| Crystal | System | Theory | Remark | ¹¹⁵In quadrupole coupling C_Q (eQV_zz/h) [MHz] |
|---|---|---|---|---|
| amorphous InGaZnO4 of low density (5.53 g/cm³) | In atom (bonded to 6 O at 2.08 to 2.56 Å), defect-free, quenched sample 5 | LAK on r²SCAN geometries | such values missed their lab check, which had only other elements; a learned potential made the glass | -287 |